Simulation summary

the N2O/TiN(100) adsorption system with a bare substrate (not dissociated, surface concentration 0.86E14 cm-2) was studied in rev-vdW-DF2 (remark: at best metastable, as a reacted form is lower in r2SCAN+rVV10), where its shortest bond from adsorbate N to surface Ti equals 1.97 Å.